Computed values

ωB97M-V//ωB97X-D3(BJ) run on gas-phase dissociation Co(EtCp)F → Co(EtCp) + F (remark: not checked against measurements) finished: bond dissociation energy (BDE) at 0 K = 5.41 eV
DFT (r2SCAN) run on SiC (space group F4̄3m), substitutional P on the Si site at the C core of the Lomer edge dislocation, Burgers vector 1/2⟨110⟩, line along ⟨110⟩, glide plane (001), core structure: 5/7 ring, one defect per 12.3 Å of line (remark: the crystal between the cell's cores is strongly sheared) finished: nearest-neighbor distance of P at the dislocation core, charge state +1 = 1.75 Å, Loewdin partial charge of the phosphorus atom at the dislocation core, for overall defect charge +1 = 1.40 e, distance of the lowest-energy site from the dislocation core centre, charge state +1 = 3.7 Å, percentage excess in Voronoi volume, in the pristine core, at its preferred site in charge state +1 = -10.2 %
PBEsol on HSE06 geometries run on β-Ga₂O₃ (space group C2/m), (Va_O–Li_Ga) defect complex, charge +2, spin 1, on the Ga site with 4 O at a mean 1.84 Å and the O site with 3 Ga at a mean 1.91 Å, about Cs symmetry, nucleus: Ga with 4 O at 1.83 to 1.87 Å, 3.31 Å from the atom with the most spin, mean of 2 alike (remark: the isotropic part lacks core polarization) finished: ⁶⁹Ga isotropic hyperfine coupling = -12.2 MHz, anisotropic part (A∥ − a_iso)/2 of the ⁶⁹Ga hyperfine interaction = 0.39 MHz
r²SCAN+rVV10//rev-vdW-DF2 run on reaction Ni(tmeda)Cl2* → NiCl2* + tmeda* on Ni/Si-terminated NiSi(111) precovered with 5.2 CH3 per nm², 1.54 nm² cell, tmeda: tetramethylethylenediamine (remark: the same calculation in rev-vdW-DF2 missed its lab check on clean surfaces' barriers; DFT didn't follow the whole path; may be bound too weakly, as this method favours another spin) finished: activation energy (E_a) relative to the adsorbed reactant state = 0.65 eV, energy of the activated complex relative to the reactant in the gas phase = 0.56 eV
DFT (r2SCAN) run on MoSi₂ (space group I4/mmm), vacancy-mediated Y diffusion, replacing molybdenum, with a molybdenum-site vacancy as its partner (remark: not checked against measurements; may not be converged with the cell's size) finished: binding energy of the solute–vacancy pair (positive values mean binding) = 0.46 eV
r²SCAN ΔSCF on HSE06 geometries run on GeO₂-on-germanium system with (111) substrate orientation, Ge atom (bonded to 3 Ge at 2.48 to 2.50 Å; 0.0 Å from the defect's centre; 0.5 Å into the Ge from the interface) at a Ge dangling bond (backed by three Ge) (charge -1; 0.5 Å into the Ge from the interface) in a stack (remark: atoms' shifts narrowly missed their lab check; one small model of the interface) finished: Ge 2p core-level shift relative to the mean binding energy inside defect-free Ge = -1.14 eV
DD-PBE0 on HSE06 geometries run on wurtzite AlN, (Ti_Al–Ca_Al) defect complex, spin-1/2 center with charge +1 and roughly C1 symmetry finished: net unpaired spin on all aluminum atoms combined = 0.00 electrons, net unpaired spin on all calcium atoms combined = 0.05 electrons, net unpaired spin on all nitrogen atoms combined = 0.96 electrons, net unpaired spin on all titanium atoms combined = 0.00 electrons
hybrid DFT (HSE06) run on ZrSiO₄ (space group I4₁/amd), (Va_O–F_O) defect complex, charge -2, spin 1/2, about Cs symmetry, nucleus: Si with 4 O at 1.63 to 1.67 Å, 2.8 Å from the atom with the most spin (remark: the isotropic part lacks core polarization) finished: smallest-magnitude principal value of the ²⁹Si hyperfine tensor = 3.01 MHz, intermediate-magnitude principal value of the ²⁹Si hyperfine tensor = 3.69 MHz, silicon-29 hyperfine interaction along the principal axis of strongest coupling = 5.14 MHz